DFT results

EAM (force field) run on orthorhombic ordered W0.5Mo0.5Al2 (F222, orthorhombic) (remark: doubtful: it relaxed to a cell whose proportions differ from the given one's by over 8%) finished: lowest ω_opt(Γ) (< 0 if imaginary) = 66.43 cm⁻¹
MACE-MPA-0 (machine-learned potential) run on MnFeCo3Ni3 (P4mm) finished: lowest ω_opt(Γ) (< 0 if imaginary) = 136.8 cm⁻¹